Computed values

hexagonal B6HfTa2 (space group P6/mmm, hexagonal) was studied in DFT (PBEsol), where its compression modulus equals 300 GPa. Within r2SCAN meta-GGA, cubic HfV26 (space group Im-3m, cubic) is found to have a compression modulus of 146 GPa. orthorhombic C4MoTi3 (space group Cmmm, orthorhombic) was studied in r2SCAN meta-GGA, where its compression modulus equals 288 GPa. Within r2SCAN meta-GGA, cubic Ga7Hf6Pd16 (space group Fm-3m, cubic) is found to have a compression modulus of 171 GPa. Within r2SCAN meta-GGA, tetragonal Cr2O6Pd (space group P4_2/mnm, tetragonal) is found to have a compression modulus of 253 GPa. Within r2SCAN meta-GGA, tetragonal Ru2SbTaTeZr (space group P-4m2, tetragonal) is found to have a compression modulus of 168 GPa. Within r2SCAN meta-GGA, monoclinic AlH6LiNa2 (space group P2_1/c, monoclinic) is found to have a compression modulus of 37 GPa. tetragonal CTiW (space group P4/nmm, tetragonal) was studied in r2SCAN meta-GGA, where its compression modulus equals 255 GPa. triclinic MnO16Rb3Rh2Sn5 (space group P-1, triclinic) was studied in r2SCAN meta-GGA, where its compression modulus equals 62 GPa. Within r2SCAN+rVV10, trigonal P3S6Tm7 (space group P-31m, trigonal) is found to have a compression modulus of 69 GPa. Within r2SCAN meta-GGA, M'-lutetium tantalate (space group P2/c, monoclinic) is found to have a compression modulus of 134 GPa. monoclinic N3Ti2Zr (space group C2/m, monoclinic) was studied in r2SCAN meta-GGA, where its compression modulus equals 274 GPa. Within r2SCAN+rVV10, monoclinic O31Se16 (space group C2, monoclinic) is found to have a compression modulus of 31 GPa. Within r2SCAN meta-GGA, vasilite (Pd16S7) is found to have a compression modulus of 144 GPa. In7GaO12 (space group C2/c) was studied in r2SCAN meta-GGA, where its compression modulus equals 172 GPa. trigonal C3Ge2Nb2Ta2 (space group P-3m1, trigonal) was studied in r2SCAN meta-GGA, where its compression modulus equals 215 GPa. Be4TeSe3 (space group P3m1) was studied in r2SCAN+rVV10, where its compression modulus equals 74 GPa. orthorhombic LiInTe2 (lithium indium telluride) (space group Pna2_1, orthorhombic) was studied in r2SCAN meta-GGA, where its compression modulus equals 25 GPa. rhombohedral PSb7 (space group R3m, rhombohedral) was studied in r2SCAN+D4, where its compression modulus equals 38 GPa. Within r2SCAN+rVV10, triclinic Al16Li16S2Se37Zn8 (space group P1, triclinic) is found to have a compression modulus of 42 GPa. monoclinic Ba4IrO7 (space group C2, monoclinic) was studied in r2SCAN meta-GGA, where its compression modulus equals 80 GPa. Within r2SCAN+rVV10, trigonal C14GeSi13 (space group P3, trigonal) is found to have a compression modulus of 227 GPa. Within r2SCAN+rVV10, tetragonal CuRbS2Zn (space group I-4m2, tetragonal) is found to have a compression modulus of 45 GPa. monoclinic Au2F8Sr (space group P2/c, monoclinic) was studied in r2SCAN+rVV10, where its compression modulus equals 33 GPa.